We ran PET-OMat-S (machine-learned potential) on Lu₂MoO₆ in No. 121 and found that its bulk elastic modulus is 133 GPa.

When Rb₂TaSCl₅ in No. 107 is calculated with PET-OMAD-S (machine-learned potential), the bulk elastic modulus is 13 GPa.

We ran GGA-PBEsol on Mg₂Hg₃Te₅ in No. 119 and found that its bulk elastic modulus is 39 GPa.

We ran GGA-PBEsol on ZrVAg in No. 129 and found that its bulk elastic modulus is 127 GPa.